1. cubic diamond (carbon), nearest-neighbor S(C)–S(C) pair, charge -1, spin 1/2, about Cs symmetry, nucleus: S with 6 C at 1.66 to 2.10 Å and 1 S at 2.35 Å, part of the defect and with the most spin: DFT-HSE06 (remark: the isotropic part lacks core polarization) isotropic component of the sulfur-33 hyperfine interaction 251 MHz, anisotropic ³³S hyperfine parameter b (A∥ = a + 2b) 28.0 MHz
2. (0001)-oriented α-Al₂O₃ with a hydroxylated surface (15.3 bridging OH sites/nm²), band of the bend of CH bonded to two C (mixed with the C-C stretch of CH bonded to two C; the 2nd highest in wavenumber of 9 such; one mode per cell) at the reacting site after the step O-H* + SiPh(OMe)3 → O-SiPh(OMe)2* + MeOH, 1.4 nm² per periodic cell: r²SCAN+rVV10 (remark: the product may have lower forms) share of the assigned vibration in the band 63 %
3. the aqueous cleavage of the Si-N bond of SiF3-NHSiH3 (a cluster model of silicon nitride) by OH⁻, 6 further explicit waters, etchant at 1 mol/L, a second alternative to the lowest path found, associative path: r²SCAN-D4/SMD//B3LYP-D4 (remark: this method missed its lab check; ωB97M-V's Si-N barriers are far below those from measured etch rates) Gibbs free energy of activation ΔG‡ at 25 °C for the greatest climb from the reactants or any previously reached minimum 55.7 kJ/mol
4. aluminum nitride, Au(Al) defect, charge +1, spin 3/2, about C3v symmetry, nucleus: N with 3 Al at 1.89 to 1.90 Å and 1 Au at 2.12 Å, 2.12 Å from the atom with the most spin: r²SCAN on HSE06 geometries (remark: in a test radical the isotropic part was over 25% off the all-electron value) a_iso(¹⁴N) 9.71 MHz, axial part b of the ¹⁴N hyperfine interaction (A∥ = a_iso + 2b) 5.34 MHz
5. CH₄ on unpassivated Si(111) (2×2) with adatoms and rest atoms, not dissociated, surface concentration 0.65E14 cm-2: r²SCAN+rVV10 Q_Bader(adsorbate), net -0.02 e, ΔE_vac on adsorption -0.04 eV
6. Ge(100)-(2×1), with one Cl on each dimer atom, after adsorbing 18.8 O per nm², removal of one surface atom as GeO(g), 1.28 nm² cell: rev-vdW-DF2//r²SCAN+rVV10 (remark: not checked against measurements; a rebuilt layer, which a real surface needn't reach; an upper bound) minimum removal energy over the sites sampled, any ligands coming from the surface 2.12 eV
7. amorphous InGaZnO_x (In/Ga/Zn molar ratio 2/3/1), Zn atom (bonded to 4 O; 3.73 Å from the defect) at interstitial H (charge -1; as a hydroxyl; nearest metals Zn at 2.4 Å, Ga at 2.6 Å, In at 2.7 Å, In at 2.8 Å and Ga at 3.0 Å): LAK on r²SCAN geometries (remark: such values missed their lab check; a learned potential made the glass; it may ionize in a larger cell; metals trap two of the electrons, and in HSE06 such forms are almost never as stable as charge +1) ⁶⁷Zn quadrupolar coupling constant C_Q 21.7 MHz
8. F on S's site in free-standing monolayer PdS2 (pentagonal): rev-vdW-DF2 (remark: such values missed their lab check) (1-/0) charge transition level above the VBM 1.13 eV, (1-/0) charge transition level below the CBM 0.17 eV, Fermi-level position of the 0/-1 charge-state transition, with the vacuum level as zero -4.65 eV
9. hydroxylated anatase TiO2(001), with 4.7 terminal OH per nm², N atom (bonded to 2 C and Si, and to Ti of the surface) of intact adsorbed trimethyl(pyrrolidino)silane, coverage 0.78 per nm²: r²SCAN ΔSCF on r²SCAN+rVV10 geometries (remark: not checked against measurements; the real surface's full reconstruction is left out; at best metastable, as a reacted form is lower) core-level N 1s binding-energy shift (relative to N bonded to 2 C and Si in gaseous SiMe3(NC4H8)) 0.54 eV, initial-state part of the N 1s shift (relative to N bonded to 2 C and Si in gaseous SiMe3(NC4H8)) 2.19 eV, final-state (screening) part of the N 1s shift (relative to N bonded to 2 C and Si in gaseous SiMe3(NC4H8)) -1.65 eV
10. gaseous Mo(CO)4(N2), name: tetracarbonyl(dinitrogen)molybdenum: G0W0@ωB97X-D3(BJ)//ωB97X-D3(BJ) (remark: not checked against measurements) binding energy of occupied level 1 counted down from the HOMO, degenerate levels counted once 8.0 eV, binding energy of occupied level 2 counted down from the HOMO, degenerate levels counted once 8.1 eV, binding energy of occupied level 3 counted down from the HOMO, degenerate levels counted once 13.7 eV, binding energy of occupied level 4 counted down from the HOMO, degenerate levels counted once 14.3 eV, binding energy of occupied level 5 counted down from the HOMO, degenerate levels counted once 14.9 eV, binding energy of occupied level 6 counted down from the HOMO, degenerate levels counted once 15.3 eV
11. [Ru(C₁₀H₁₂N₂O₈)(OH)]²⁻(aq), octahedral, doublet, ligand bound by 2 amine N and 3 carboxyl O; ligand, in any protonation state: ethylenediaminetetraacetate: B3LYP-D4/C-PCM with no outer waters r(O–H) for the most positive H 0.970 Å, ZPE correction 661.9 kJ/mol, ruthenium coordination number (CN) 6
12. SiC (F-43m), Ta on Si's site at the perfect screw dislocation, Burgers vector 1/2⟨110⟩, line along ⟨110⟩, core structure: glide set, reconstructed with a double period, one defect per 12.3 Å of line: DFT-r2SCAN (remark: this method missed its lab check in Si) defect–dislocation binding energy at EF = EV + 0.28 eV, positive for attraction 1.22 eV, defect–dislocation binding energy at EF = EV + 1.72 eV, positive for attraction 1.34 eV